Within PBEsol on HSE06 geometries, a Re interstitial in diamond cubic Si [Fd-3m, #227] (charge -1, spin 1, about Td symmetry, nucleus: Si with 4 Si at 2.31 to 2.39 Å and 1 Re at 2.46 Å, 2.46 Å from the atom with the most spin, mean of 4 alike) (remark: sensitive to the k-mesh) is found to have a N↑ − N↓ in the atom's Voronoi cell of 0.126 electrons.